180° polarization domain wall on the (010) plane of orthorhombic Hf$_{0.375}$Zr$_{0.625}$O$_2$ (space group No. 29, Pca2_1), Pbca-type wall with reversal of the tetragonal pattern, polar layer facing polar layer, one random supercell of 168 sites; PBEsol on r2SCAN+rVV10 geometries (remark: not checked against measurements); domain wall formation energy (DWE): -23 mJ/m²
180° polarization domain wall on the (010) plane of orthorhombic Hf$_{0.833}$Y$_{0.083}$Nb$_{0.083}$O$_2$ (space group No. 29, Pca2_1), tetragonal pattern uninterrupted at the wall, in-register polar layers, 216-site random-alloy model, one configuration only; r2SCAN+rVV10 (remark: not checked against measurements; a lower form on the path isn't counted); domain wall formation energy (DWE): 366 mJ/m²; mean domain wall migration barrier (flat wall, one step, oxygen staying in its cation tetrahedron): 92 mJ/m²
180° polarization domain wall on the (010) plane of orthorhombic ZrO$_2$ (space group No. 29, Pca2_1), Pbca-like wall (tetragonal pattern reversed, polar layers in register), -1% biaxial strain across the polar axis; HSE06 on r2SCAN+rVV10 geometries (remark: not checked against measurements); domain wall formation energy (DWE): -25 mJ/m²
180° polarization domain wall on the (010) plane of orthorhombic Hf$_{0.806}$Ce$_{0.194}$O$_2$ (space group No. 29, Pca2_1), tetragonal pattern uninterrupted at the wall, in-register polar layers, 216-site random-alloy model, one configuration only; r2SCAN on r2SCAN+rVV10 geometries (remark: not checked against measurements; a layer may have turned towards the monoclinic phase; the walls aren't all flat); domain wall formation energy (DWE): 172 mJ/m²